amorphous InGaZnO4 (cooled at 3 K/ps), O atom (bonded to 4 In; to 4 In and 1 Zn without the defect; 2.61 Å from the defect) at an O vacancy holding one H (charge +1; as H on metal; the missing O was bonded to 2 In and 1 Ga; nearest metals Ga at 1.9 Å, In at 2.0 Å, In at 2.4 Å, Ga at 3.3 Å and Zn at 3.4 Å) by DFT (r2SCAN) (remark: not checked against measurements; a learned potential made the glass; without the cell's charged background, about 0.2 eV higher per unit of positive charge; with the core hole its sign may differ) -> initial-state O 1s binding-energy shift (relative to its element's mean in the defect-free film) 0.13 eV, initial-state O 1s binding-energy shift (relative to the same atom without the defect) 0.06 eV